Computed values

tetragonal AlTc in P4/mmm; r2SCAN; shear modulus: 86 GPa; Young's modulus: 222 GPa
NaSnP in R3m; r2SCAN+rVV10; shear modulus: 23 GPa; Young's modulus: 56 GPa
rhombohedral Rh7Ru5 in R-3m; r2SCAN; shear modulus: 175 GPa; Young's modulus: 441 GPa
tetragonal Fe2ScGe in I4/mmm; r2SCAN; shear modulus: 42 GPa; Young's modulus: 112 GPa
Ba2Ir5Ga2 in R-3m; r2SCAN; shear modulus: 62 GPa; Young's modulus: 164 GPa
rhombohedral Ca3P2O8 in R-3; r2SCAN; shear modulus: 50 GPa; Young's modulus: 130 GPa [measured: Ca3P2O8 (β, R3c): Young's modulus 130 GPa (ceramic, fully dense, ultrasonic)]
M'-LuTaO4 in P2/c; r2SCAN; shear modulus: 70 GPa; Young's modulus: 179 GPa
monoclinic Bi4RhNi in Cm; r2SCAN+rVV10; shear modulus: 19 GPa; Young's modulus: 51 GPa
B2 ZnAu; r2SCAN; shear modulus: 23 GPa; Young's modulus: 64 GPa
rhombohedral SnCa4Se2S3 in R-3m; r2SCAN; shear modulus: 38 GPa; Young's modulus: 93 GPa
tetragonal ThMg2Ca2Ge3O12 in I41/acd; r2SCAN; shear modulus: 74 GPa; Young's modulus: 188 GPa
PdPb2 in I4/mcm; r2SCAN; shear modulus: 19 GPa; Young's modulus: 53 GPa
trigonal Ti3CuS6 in P-31m; r2SCAN; shear modulus: 39 GPa; Young's modulus: 100 GPa
tetragonal BiGaRh2 in P4/nmm; r2SCAN; shear modulus: 18 GPa; Young's modulus: 48 GPa
orthorhombic ScLuO3 in Pnma; r2SCAN; shear modulus: 88.6 GPa; Young's modulus: 229 GPa
monoclinic SbP8 in C2/m; r2SCAN+rVV10; shear modulus: 19 GPa; Young's modulus: 49 GPa